formula  system  functional  remark  infrared (IR) absorption intensity lost per simulation cell, as for one line of the same height [km/mol]
SiO2 (amorphous, surface OH: 4.1 nm⁻²)  loss peak (mostly the O-H stretch of hydrogen-bonded OH bonded to Hf and Si) in the infrared difference spectrum (after less before, reacting groups only, field normal to the surface, 20 cm-1 line width) of the step O-H* + O-HfI3* → (O)2HfI2* + HI (earlier: HfI4 binds at O-H and loses I as HI), slab model with a cell area of 1.5 nm²  r2SCAN+rVV10  not checked against measurements; one small patch, and a learned potential made the glass; the product may have lower forms  130